Computed values

When In2AlN3 (Cmc21) (bands: hse06, direction: fastest, kelvin: 300, field: 100, length: 50) is calculated with ensemble Monte Carlo (on r2SCAN's valleys corrected by HSE06), the peak electron drift velocity is 3.22 10⁷ cm/s, the field required for 90% of maximum electron velocity is 100 kV/cm, the field strength at which the electron drift velocity v_d peaks is 150 kV/cm, the electron drift velocity reduction from E_peak to 2E_peak is 29 %, the v_drift (electrons, F = 100 kV/cm) is 2.84 10⁷ cm/s and the average electron energy at 100 kV/cm is 0.192 eV. We ran ensemble Monte Carlo (on r2SCAN's valleys corrected by HSE06) on Zn3BeS4 (No. 121) (bands: hse06, direction: fastest, kelvin: 300, field: 100, length: 50) and found that its peak electron drift velocity is 1.61 10⁷ cm/s, its field required for 90% of maximum electron velocity is 66 kV/cm, its electron drift velocity reduction from E_peak to 2E_peak is 18 %, its v_drift (electrons, F = 100 kV/cm) is 1.61 10⁷ cm/s, its average electron energy at 100 kV/cm is 0.250 eV and its transient electron drift velocity averaged over the initial 50 nm at 100 kV/cm is 1.71 10⁷ cm/s. We ran ensemble Monte Carlo (on r2SCAN's valleys corrected by HSE06, with an input set by hand) on Zn2GeS4 (No. 82) (bands: hse06, direction: fastest, kelvin: 300, field: 100, length: 50, height: 0.01) (remark: with an input chosen by hand) and found that its peak electron drift velocity is 0.96 10⁷ cm/s, its field required for 90% of maximum electron velocity is 120 kV/cm, its electron drift velocity reduction from E_peak to 2E_peak is 12 %, its v_drift (electrons, F = 100 kV/cm) is 0.81 10⁷ cm/s, its average electron energy at 100 kV/cm is 0.077 eV and its transient electron drift velocity averaged over the initial 50 nm at 100 kV/cm is 0.783 10⁷ cm/s. When Sb2AsSe2 (C2/m) is calculated with ensemble Monte Carlo (on r2SCAN's valleys corrected by HSE06), the peak electron drift velocity is 0.92 10⁷ cm/s, the field required for 90% of maximum electron velocity is 19 kV/cm, the Monte Carlo electron mobility along the field is 590 cm²/Vs and the transient electron drift velocity averaged over the initial 50 nm at 100 kV/cm is 1.60 10⁷ cm/s. When K2Zn3SnP4 (No. 21) (bands: hse06, direction: fastest, kelvin: 300, field: 100, length: 50) is calculated with ensemble Monte Carlo (on r2SCAN's valleys corrected by HSE06) (remark: with imaginary phonons left out, with couplings borrowed from higher states, still rising where the simulation ends), the peak electron drift velocity is 1.34 10⁷ cm/s. We ran ensemble Monte Carlo (on r2SCAN's valleys corrected by HSE06, with an input set by hand) on Ga2GeS (No. 122) (bands: hse06, direction: fastest, kelvin: 300, field: 100, length: 50, deformation: 1.5) (remark: with an input chosen by hand) and found that its peak electron drift velocity is 1.79 10⁷ cm/s, its field required for 90% of maximum electron velocity is 7.7 kV/cm, its field strength at which the electron drift velocity v_d peaks is 11 kV/cm, its electron drift velocity reduction from E_peak to 2E_peak is 29 %, its v_drift (electrons, F = 100 kV/cm) is 0.88 10⁷ cm/s and its average electron energy at 100 kV/cm is 0.563 eV. When ZnBeTe2 (No. 122) (bands: hse06, direction: fastest, kelvin: 300, field: 100, length: 50) is calculated with ensemble Monte Carlo (on r2SCAN's valleys corrected by HSE06) (remark: with couplings borrowed from higher states), the peak electron drift velocity is 0.99 10⁷ cm/s, the field required for 90% of maximum electron velocity is 40 kV/cm, the electron drift velocity reduction from E_peak to 2E_peak is 8 %, the v_drift (electrons, F = 100 kV/cm) is 0.95 10⁷ cm/s, the average electron energy at 100 kV/cm is 0.193 eV and the transient electron drift velocity averaged over the initial 50 nm at 100 kV/cm is 1.14 10⁷ cm/s. When ordered Mg0.25Zn0.75Se (No. 121) (bands: hse06, direction: fastest, kelvin: 300, field: 20, length: 50, mass: 0.155, screening: 0.063) is calculated with ensemble Monte Carlo (on r2SCAN's valleys corrected by HSE06, with an input set by hand) (remark: with an input chosen by hand), the peak electron drift velocity is 1.72 10⁷ cm/s, the field required for 90% of maximum electron velocity is 38 kV/cm, the field strength at which the electron drift velocity v_d peaks is 49 kV/cm, the electron drift velocity reduction from E_peak to 2E_peak is 31 %, the v_drift (electrons, F = 20 kV/cm) is 0.88 10⁷ cm/s and the average electron energy at 20 kV/cm is 0.055 eV. We ran ensemble Monte Carlo (on r2SCAN's valleys corrected by HSE06, with an input set by hand) on delafossite CuGaO2 (No. 166) (bands: hse06, direction: fastest, kelvin: 300, field: 300, length: 50, screening: 0.161) (remark: with an input chosen by hand, with imaginary phonons left out) and found that its peak electron drift velocity is 1.78 10⁷ cm/s, its field required for 90% of maximum electron velocity is 320 kV/cm, its field strength at which the electron drift velocity v_d peaks is 410 kV/cm, its electron drift velocity reduction from E_peak to 2E_peak is 54 %, its v_drift (electrons, F = 300 kV/cm) is 1.55 10⁷ cm/s and its average electron energy at 300 kV/cm is 0.097 eV. We ran ensemble Monte Carlo (on r2SCAN's valleys corrected by HSE06, with an input set by hand) on Hg3BeS4 (I-42m) (bands: hse06, direction: fastest, kelvin: 300, field: 100, length: 50, screening: 0.05) (remark: with an input chosen by hand) and found that its peak electron drift velocity is 1.95 10⁷ cm/s, its field required for 90% of maximum electron velocity is 24 kV/cm, its field strength at which the electron drift velocity v_d peaks is 33 kV/cm, its electron drift velocity reduction from E_peak to 2E_peak is 29 %, its v_drift (electrons, F = 100 kV/cm) is 1.08 10⁷ cm/s and its average electron energy at 100 kV/cm is 1.090 eV. We ran ensemble Monte Carlo (on r2SCAN's valleys corrected by HSE06, with an input set by hand) on MgSnP2 (I-42d) (bands: hse06, direction: fastest, kelvin: 300, field: 100, length: 50, height: 0.55, mass: 0.115) (remark: with an input chosen by hand) and found that its peak electron drift velocity is 2.031 10⁷ cm/s, its field required for 90% of maximum electron velocity is 15 kV/cm, its field strength at which the electron drift velocity v_d peaks is 21 kV/cm, its electron drift velocity reduction from E_peak to 2E_peak is 35 %, its v_drift (electrons, F = 100 kV/cm) is 0.78 10⁷ cm/s and its average electron energy at 100 kV/cm is 0.569 eV. When YAlSe3 (No. 63) (bands: hse06, direction: fastest, kelvin: 300, field: 100, length: 50) is calculated with ensemble Monte Carlo (on r2SCAN's valleys corrected by HSE06), the peak electron drift velocity is 1.16 10⁷ cm/s, the field required for 90% of maximum electron velocity is 100 kV/cm, the field strength at which the electron drift velocity v_d peaks is 150 kV/cm, the electron drift velocity reduction from E_peak to 2E_peak is 26 %, the v_drift (electrons, F = 100 kV/cm) is 1.04 10⁷ cm/s and the average electron energy at 100 kV/cm is 0.098 eV. When Ag2GeSeS2 (No. 36) (bands: hse06, direction: fastest, kelvin: 300, field: 100, length: 50, alpha: 1.01) is calculated with ensemble Monte Carlo (on r2SCAN's valleys corrected by HSE06, with an input set by hand) (remark: with an input chosen by hand), the peak electron drift velocity is 1.65 10⁷ cm/s, the field required for 90% of maximum electron velocity is 17 kV/cm, the field strength at which the electron drift velocity v_d peaks is 23 kV/cm, the electron drift velocity reduction from E_peak to 2E_peak is 35 %, the v_drift (electrons, F = 100 kV/cm) is 0.56 10⁷ cm/s and the average electron energy at 100 kV/cm is 0.618 eV. When CaAl2O4 (P21/m) is calculated with ensemble Monte Carlo (on r2SCAN's valleys corrected by HSE06) (remark: still rising where the simulation ends), the peak electron drift velocity is 1.25 10⁷ cm/s. We ran ensemble Monte Carlo (on r2SCAN's valleys corrected by HSE06) on Ca2Sb2O7 (Imma) and found that its peak electron drift velocity is 2.189 10⁷ cm/s, its field required for 90% of maximum electron velocity is 470 kV/cm, its Monte Carlo electron mobility along the field is 110 cm²/Vs, its average electron energy at 100 kV/cm is 0.049 eV, its transient electron drift velocity averaged over the initial 50 nm at 100 kV/cm is 0.76 10⁷ cm/s and its v_drift (electrons, F = 100 kV/cm) is 0.80 10⁷ cm/s. When Cs2SiS3 (No. 12) is calculated with ensemble Monte Carlo (on r2SCAN's valleys corrected by HSE06) (remark: still rising where the simulation ends), the peak electron drift velocity is 0.58 10⁷ cm/s.